Compound	Symmetry	System	Functional	Remark	Result
amorphous In-Ga-Zn oxide (In:Ga:Zn = 1:1:4)	-	H atom (of a hydroxyl; nearest O at 0.983 and 1.82 Å; its O has Ga at 1.91 Å (which has 4 O), Zn at 2.06 Å (3 O), Zn at 2.46 Å (5 O)) at interstitial H (charge -1; as a hydroxyl; nearest metals Ga at 2.4 Å, Zn at 2.5 Å, Zn at 2.6 Å, Ga at 2.8 Å and Ga at 3.0 Å)	LAK on r2SCAN geometries	such values missed their lab check, which had only other elements; a learned potential made the glass; it may ionize in a larger cell; metals trap two of the electrons, and in HSE06 such forms are almost never as stable as charge +1	quadrupole coupling C_Q of ²H 0.237 MHz; field-gradient asymmetry η 0.05
gas-phase reaction [GaH2F]2 → 2 GaH2F	-	-	ωB97M-V//PBE0-D3(BJ)	not checked against measurements	dissociation enthalpy at 298 K 161.4 kJ/mol; Gibbs energy of reaction at 298 K and 1 bar 110 kJ/mol; Gibbs energy of reaction at 500 K and 1 bar 75 kJ/mol; Gibbs energy of reaction at 700 K and 1 bar 42 kJ/mol
gas-phase dissociative electron attachment e⁻ + Ga(OiPr)2 → Ga(OiPr) + OiPr⁻	-	-	B2GP-PLYP-D3(BJ)//ωB97X-D3(BJ)	not checked against measurements	thermochemical threshold energy at 0 K -0.10 eV
TaTiN2	I4_1/amd, no. 141	Ni atom occupying a Ti lattice site, an ordered alloy	optB86b-vdW on r2SCAN geometries	not checked against measurements	solution energy (against bulk Ni and bulk Ti) 3.71 eV
Nb2N (diniobium nitride)	P-31m, no. 162	vacancy-mediated Ni diffusion, on Nb's site, paired with a vacancy of Nb	HSE06 on r2SCAN geometries	not checked against measurements; a hybrid on so coarse a k-mesh is unreliable in a metal; activation energies built on it missed their lab check	migration barrier (within the (001) plane) 3.14 eV
a 4-atom Al cluster on bare TiN(100)	-	lowest form found, unreacted with the surface	r2SCAN+rVV10	this method missed its lab check	binding energy per atom against isolated adatoms (positive if bound) 0.60 eV; energy to detach one atom as an isolated adatom 1.04 eV; energy per atom relative to the bulk metal 0.29 eV; binding energy per atom against free atoms (positive if bound) 3.45 eV; energy to split into adsorbed clusters of 2 and 2 atoms 0.79 eV
reaction of [Hf(OH)6]²⁻ with C2H2O4 in water to give [Hf(C2O4)(OH)4]²⁻ plus 2 H2O	-	ligand, in any protonation state: oxalate	DLPNO-CCSD(T)/CBS//B3LYP-D4 plus ωB97M-V/SMD solvation with no outer waters	not checked against measurements, and ωB97M-V/SMD's mean absolute error on binding constants is 8.1 log units	log10 of the equilibrium constant at 25 °C 26.8
Os (osmium)	P6_3/mmc, no. 194	free-standing [10-10] nanowire (d = 0.95 nm), 24 atoms per repeat, 300 K, current along the wire	r²SCAN	not checked against measurements; magnetic here, unlike the bulk, perhaps spuriously; functionals differ widely on its moments	ballistic conductance (Fermi level shifted by -0.2 eV) 6.58 G₀; ballistic conductance (Fermi level shifted by -0.1 eV) 6.09 G₀; ballistic conductance (Fermi level shifted by +0.1 eV) 5.35 G₀; ballistic conductance (Fermi level shifted by +0.2 eV) 6.00 G₀
Ca-alloyed rock-salt MgO containing 8 Ca in place of Mg per 16 formula units	-	one quasi-random cell, stress-free, space group P1	r2SCAN+rVV10	not checked against measurements	share of O in the valence band edge 0.98; share of Ca in the conduction band edge 0.40; share of O in the conduction band edge 0.32; share of Mg in the conduction band edge 0.27
4H-silicon carbide	P6_3mc, no. 186	P–H complex (P_C–H_i), 4H polytype, charge 0, on the C site with 4 Si at 1.89 Å	r²SCAN	such values missed their lab check; the frozen core may make Si's shifts 10 to 20% too large	initial-state Si 2p binding-energy shift from the perfect crystal (one atom 5.3 Å from the defect's centre) -0.15 eV
gas-phase dissociative electron attachment e⁻ + LaEtCl2 → LaCl2⁻ + C2H5	-	-	ωB97M-V//ωB97X-D3(BJ)	not checked against measurements	thermochemical threshold energy at 0 K 1.53 eV
reaction Al(CH3)2Cl2* + ScCl2* → Al(CH3)Cl2* + Sc(CH3)Cl2* on the Al/Sc-terminated Al3Sc(111) surface	-	-	RPBE//rev-vdW-DF2	this method puts whole depositions too far uphill	reaction energy (each species adsorbed separately) -0.15 eV
diamond cubic silicon	Fd-3m, no. 227	interstitial Os atom, charge 0, spin 1, about Td symmetry, nucleus: Si with 4 Si at 2.35 to 2.39 Å and 1 Os at 2.71 Å, 2.71 Å from the atom with the most spin, mean of 6 alike	r2SCAN on HSE06 geometries	-	net spin on the atom (in its Voronoi cell) 0.010 electrons
a free-standing (101) film of 3 cation layers cut from non-polar orthorhombic (Pbcn) ZrO2	-	indexed on a 5.0 × 5.6 × 5.2 Å cell, bare	r2SCAN+rVV10	not checked against measurements; the Pbcn crystal isn't quite a minimum; the film left that phase as it relaxed, and what it became depends on the search	mean bond length in cation layer 1 (counted from the face with the higher vacuum level) 2.004 Å; mean bond length in cation layer 2 (counted from the face with the higher vacuum level) 2.102 Å; mean bond length in cation layer 3 (counted from the face with the higher vacuum level) 2.117 Å
sapphire (aluminium oxide)	-	interstitial Rh atom, charge +3, atom: O with 3 Al at 1.86 to 2.08 Å and 1 Rh at 1.95 Å, 1.9 Å from the defect	r²SCAN	-	Bader charge of O (ground state) -1.41 e; change in the Bader charge of O (from the perfect crystal) 0.26 e
clean Si(001)-2×1	-	reaction AsH3(g) → AsH2* + H* (dissociative adsorption; AsH2 goes to the Si atom and H to the Sb atom) at the two atoms of one dimer (bare Si and bare Sb), 2.36 nm² cell	r2SCAN+rVV10	-	zero-point correction to the transition-state energy (relative to the separated reactants) -0.05 eV; zero-point correction to the reaction energy (from the separated reactants to the product) 0.02 eV